Simulation summary

[dielectric-dependent r2SCAN hybrid on r2SCAN geometries] Si in Fd3̄m, interstitial Ar at the perfect screw dislocation, Burgers vector 1/2⟨110⟩, line along ⟨110⟩, core structure: glide set, reconstructed with a double period, one defect per 15.4 Å of line (remark: the same calculation in r2SCAN missed its lab check; the core shifts or is rebuilt, so it depends on the defects' spacing): Eb to the dislocation (q = 0, Eb > 0 attractive) = 5.50 eV
[dielectric-dependent r2SCAN hybrid on r2SCAN geometries] SiC in F4̄3m, Al interstitial at the Si-core 90° Shockley partial dislocation, Burgers vector 1/6⟨112⟩, line along ⟨110⟩, glide plane (111), core structure: glide set, with the double-period reconstruction, one defect per 12.3 Å of line (remark: the same calculation in r2SCAN missed its lab check in Si): Eb to the dislocation (q = +3, Eb > 0 attractive) = 0.88 eV